DFT results

fresnoite-type barium titanium germanate (space group P4bm, tetragonal) by r²SCAN (remark: signs depend on the cell's orientation) -> optical-phonon contribution to the Pockels tensor element r51 4.73 pm/V, optical-phonon contribution to the Pockels tensor element r13 1.62 pm/V, optical-phonon contribution to the Pockels tensor element r33 -0.25 pm/V
Ag2GePbS4 (space group Ama2, orthorhombic) by r²SCAN (remark: signs depend on the cell's orientation) -> optical-phonon contribution to the Pockels tensor element r51 14.1 pm/V, optical-phonon contribution to the Pockels tensor element r33 9.74 pm/V, optical-phonon contribution to the Pockels tensor element r13 3.73 pm/V, optical-phonon contribution to the Pockels tensor element r23 3.69 pm/V, optical-phonon contribution to the Pockels tensor element r42 -0.83 pm/V
Sr3WN4 (space group Pmn21) by r²SCAN (remark: signs depend on the cell's orientation) -> optical-phonon contribution to the Pockels tensor element r33 3.15 pm/V, optical-phonon contribution to the Pockels tensor element r23 -1.08 pm/V, optical-phonon contribution to the Pockels tensor element r13 -0.96 pm/V, optical-phonon contribution to the Pockels tensor element r51 -0.49 pm/V, optical-phonon contribution to the Pockels tensor element r42 -0.16 pm/V
NbCoSn (space group F-43m) by r²SCAN (remark: signs depend on the cell's orientation) -> optical-phonon contribution to the Pockels tensor element r41 -0.99 pm/V
PdSnZr (space group F-43m, cubic) by r²SCAN (remark: signs depend on the cell's orientation) -> optical-phonon contribution to the Pockels tensor element r41 -0.67 pm/V
CaLaMgNbO6 (space group Cm) by r²SCAN (remark: signs depend on the cell's orientation) -> optical-phonon contribution to the Pockels tensor element r62 -8.51 pm/V, optical-phonon contribution to the Pockels tensor element r42 -3.57 pm/V, optical-phonon contribution to the Pockels tensor element r21 -2.55 pm/V, optical-phonon contribution to the Pockels tensor element r33 2.64 pm/V, optical-phonon contribution to the Pockels tensor element r23 -2.57 pm/V, optical-phonon contribution to the Pockels tensor element r51 -2.40 pm/V
ScIn3S6 (space group R3) by r²SCAN (remark: signs depend on the cell's orientation) -> optical-phonon contribution to the Pockels tensor element r11 -0.83 pm/V, optical-phonon contribution to the Pockels tensor element r13 0.55 pm/V, optical-phonon contribution to the Pockels tensor element r51 0.52 pm/V, optical-phonon contribution to the Pockels tensor element r33 -0.64 pm/V, optical-phonon contribution to the Pockels tensor element r22 0.42 pm/V, optical-phonon contribution to the Pockels tensor element r41 0.05 pm/V
AuCuGa2O4 (space group P-6m2, hexagonal) by r²SCAN (remark: signs depend on the cell's orientation) -> optical-phonon contribution to the Pockels tensor element r22 -0.01 pm/V
AgInSnTe4 (space group I-4, tetragonal) by r2SCAN and r2SCAN+rVV10 (remark: signs depend on the cell's orientation) -> optical-phonon contribution to the Pockels tensor element r41 -1.58 pm/V, optical-phonon contribution to the Pockels tensor element r63 -0.84 pm/V, optical-phonon contribution to the Pockels tensor element r51 1.74 pm/V, optical-phonon contribution to the Pockels tensor element r13 0.30 pm/V
SiP2Se6 (space group R3) by r2SCAN and r2SCAN+rVV10 (remark: signs depend on the cell's orientation) -> optical-phonon contribution to the Pockels tensor element r22 0.45 pm/V, optical-phonon contribution to the Pockels tensor element r33 0.00 pm/V, optical-phonon contribution to the Pockels tensor element r41 0.44 pm/V, optical-phonon contribution to the Pockels tensor element r11 0.08 pm/V, optical-phonon contribution to the Pockels tensor element r13 -0.06 pm/V, optical-phonon contribution to the Pockels tensor element r51 -0.01 pm/V
BeP2Sn (space group I-42d, tetragonal) by r²SCAN (remark: signs depend on the cell's orientation) -> optical-phonon contribution to the Pockels tensor element r63 -0.07 pm/V, optical-phonon contribution to the Pockels tensor element r41 0.45 pm/V
cubic cadmium sulfide (space group F-43m, cubic) by r²SCAN (remark: signs depend on the cell's orientation) -> optical-phonon contribution to the Pockels tensor element r41 -1.23 pm/V
BiIn3S4 (space group Cc, monoclinic) by r2SCAN and r2SCAN+rVV10 (remark: signs depend on the cell's orientation) -> optical-phonon contribution to the Pockels tensor element r33 -3.82 pm/V, optical-phonon contribution to the Pockels tensor element r11 -1.96 pm/V, optical-phonon contribution to the Pockels tensor element r21 3.94 pm/V, optical-phonon contribution to the Pockels tensor element r13 -3.19 pm/V, optical-phonon contribution to the Pockels tensor element r62 3.58 pm/V, optical-phonon contribution to the Pockels tensor element r23 -4.71 pm/V
N2O3Zr3 (space group Cmc21, orthorhombic) by r²SCAN (remark: signs depend on the cell's orientation) -> optical-phonon contribution to the Pockels tensor element r13 3.52 pm/V, optical-phonon contribution to the Pockels tensor element r51 1.76 pm/V, optical-phonon contribution to the Pockels tensor element r33 0.04 pm/V, optical-phonon contribution to the Pockels tensor element r42 0.82 pm/V, optical-phonon contribution to the Pockels tensor element r23 -0.15 pm/V
magnesium thiogallate (space group I-4, tetragonal) by r²SCAN (remark: signs depend on the cell's orientation) -> optical-phonon contribution to the Pockels tensor element r41 0.20 pm/V, optical-phonon contribution to the Pockels tensor element r63 -0.05 pm/V, optical-phonon contribution to the Pockels tensor element r13 0.04 pm/V, optical-phonon contribution to the Pockels tensor element r51 -0.16 pm/V
Al7Te10 (space group R32, rhombohedral) by r2SCAN and r2SCAN+rVV10 (remark: signs depend on the cell's orientation) -> optical-phonon contribution to the Pockels tensor element r11 0.04 pm/V, optical-phonon contribution to the Pockels tensor element r41 -0.29 pm/V
CaZnSiO4·H2O (space group Cc) by r²SCAN (remark: signs depend on the cell's orientation) -> optical-phonon contribution to the Pockels tensor element r23 0.67 pm/V, optical-phonon contribution to the Pockels tensor element r51 -0.58 pm/V, optical-phonon contribution to the Pockels tensor element r11 -0.76 pm/V, optical-phonon contribution to the Pockels tensor element r13 -0.45 pm/V, optical-phonon contribution to the Pockels tensor element r42 0.27 pm/V, optical-phonon contribution to the Pockels tensor element r62 -0.38 pm/V
Ca(SCN)2·4H2O (space group P3221, trigonal) by r2SCAN and r2SCAN+rVV10 (remark: signs depend on the cell's orientation) -> optical-phonon contribution to the Pockels tensor element r11 -0.45 pm/V, optical-phonon contribution to the Pockels tensor element r41 -0.57 pm/V
As4Ga4SZn (space group R3m, rhombohedral) by r²SCAN (remark: signs depend on the cell's orientation) -> optical-phonon contribution to the Pockels tensor element r33 -1.29 pm/V, optical-phonon contribution to the Pockels tensor element r22 0.63 pm/V, optical-phonon contribution to the Pockels tensor element r51 0.27 pm/V, optical-phonon contribution to the Pockels tensor element r13 0.20 pm/V
silicon monotelluride (space group Cmc21, orthorhombic) by r2SCAN and r2SCAN+rVV10 (remark: signs depend on the cell's orientation) -> optical-phonon contribution to the Pockels tensor element r33 10.6 pm/V, optical-phonon contribution to the Pockels tensor element r23 4.33 pm/V, optical-phonon contribution to the Pockels tensor element r42 0.80 pm/V, optical-phonon contribution to the Pockels tensor element r51 -0.28 pm/V, optical-phonon contribution to the Pockels tensor element r13 -1.05 pm/V
CaAlO(BO3) (space group Ccc2) by r²SCAN (remark: signs depend on the cell's orientation) -> optical-phonon contribution to the Pockels tensor element r33 0.54 pm/V, optical-phonon contribution to the Pockels tensor element r23 -0.50 pm/V, optical-phonon contribution to the Pockels tensor element r13 -0.25 pm/V, optical-phonon contribution to the Pockels tensor element r42 -0.34 pm/V, optical-phonon contribution to the Pockels tensor element r51 -0.13 pm/V
MgCdTeSe (space group Cc) by r2SCAN and r2SCAN+rVV10 (remark: signs depend on the cell's orientation) -> optical-phonon contribution to the Pockels tensor element r23 0.64 pm/V, optical-phonon contribution to the Pockels tensor element r13 -0.62 pm/V, optical-phonon contribution to the Pockels tensor element r42 0.37 pm/V, optical-phonon contribution to the Pockels tensor element r51 -0.35 pm/V, optical-phonon contribution to the Pockels tensor element r53 0.14 pm/V, optical-phonon contribution to the Pockels tensor element r11 0.08 pm/V
AsO3Y (space group R3m, rhombohedral) by r²SCAN (remark: signs depend on the cell's orientation) -> optical-phonon contribution to the Pockels tensor element r22 -2.43 pm/V, optical-phonon contribution to the Pockels tensor element r33 -1.95 pm/V, optical-phonon contribution to the Pockels tensor element r13 1.02 pm/V, optical-phonon contribution to the Pockels tensor element r51 0.54 pm/V
LaNb7O19 (space group P321, trigonal) by r²SCAN (remark: signs depend on the cell's orientation) -> optical-phonon contribution to the Pockels tensor element r11 -2.28 pm/V, optical-phonon contribution to the Pockels tensor element r41 -1.50 pm/V
sodium bromate (space group P213, cubic) by r²SCAN (remark: signs depend on the cell's orientation) -> optical-phonon contribution to the Pockels tensor element r41 -0.93 pm/V
chalcopyrite-type BeP2Si by r²SCAN (remark: signs depend on the cell's orientation) -> optical-phonon contribution to the Pockels tensor element r63 0.24 pm/V, optical-phonon contribution to the Pockels tensor element r41 0.27 pm/V
calcium monophosphide (space group P-6m2, hexagonal) by r²SCAN (remark: signs depend on the cell's orientation) -> optical-phonon contribution to the Pockels tensor element r22 0.11 pm/V
magnesium tantalate (space group Pmn21, orthorhombic) by r²SCAN (remark: signs depend on the cell's orientation) -> optical-phonon contribution to the Pockels tensor element r33 -14.2 pm/V, optical-phonon contribution to the Pockels tensor element r42 -8.07 pm/V, optical-phonon contribution to the Pockels tensor element r23 -3.70 pm/V, optical-phonon contribution to the Pockels tensor element r51 0.82 pm/V, optical-phonon contribution to the Pockels tensor element r13 -0.08 pm/V
Pb2ZrTiO6 (space group R3m) by r²SCAN (remark: signs depend on the cell's orientation) -> optical-phonon contribution to the Pockels tensor element r33 14.2 pm/V, optical-phonon contribution to the Pockels tensor element r51 12.4 pm/V, optical-phonon contribution to the Pockels tensor element r22 -8.48 pm/V, optical-phonon contribution to the Pockels tensor element r13 5.36 pm/V
LaO6Y3 (space group C2, monoclinic) by r²SCAN (remark: signs depend on the cell's orientation) -> optical-phonon contribution to the Pockels tensor element r22 -0.31 pm/V, optical-phonon contribution to the Pockels tensor element r61 0.18 pm/V, optical-phonon contribution to the Pockels tensor element r32 -0.23 pm/V, optical-phonon contribution to the Pockels tensor element r43 -0.16 pm/V, optical-phonon contribution to the Pockels tensor element r41 0.09 pm/V, optical-phonon contribution to the Pockels tensor element r52 0.05 pm/V
AlPSSe3 (space group P1, triclinic) by r2SCAN and r2SCAN+rVV10 (remark: signs depend on the cell's orientation) -> optical-phonon contribution to the Pockels tensor element r52 -1.12 pm/V, optical-phonon contribution to the Pockels tensor element r41 -0.92 pm/V, optical-phonon contribution to the Pockels tensor element r63 -0.47 pm/V, optical-phonon contribution to the Pockels tensor element r51 0.88 pm/V, optical-phonon contribution to the Pockels tensor element r11 0.68 pm/V, optical-phonon contribution to the Pockels tensor element r22 0.21 pm/V
LiGaSe2 (space group Pna21) by r²SCAN (remark: signs depend on the cell's orientation) -> optical-phonon contribution to the Pockels tensor element r33 0.37 pm/V, optical-phonon contribution to the Pockels tensor element r23 -0.09 pm/V, optical-phonon contribution to the Pockels tensor element r51 -0.15 pm/V, optical-phonon contribution to the Pockels tensor element r42 -0.07 pm/V, optical-phonon contribution to the Pockels tensor element r13 -0.17 pm/V